[DFT-PBEsol] low-cristobalite SiO₂(101) (single-silanol coverage: 4.9 nm⁻²), band of the Si-O stretch of OH bonded to Si (mixed with the motion of the slab's own bonds; the higher in wavenumber of 2 such; 2 modes per cell) at the reacting site before the step O-HfCl3* + MeNH2 → O-HfCl2(NHMe)* + HCl (earlier: HfCl4 binds at O-H and loses Cl as HCl), cell area 1.6 nm² (remark: such values missed their lab check in r2SCAN+rVV10): intensity-weighted mean harmonic frequency = 970 1/cm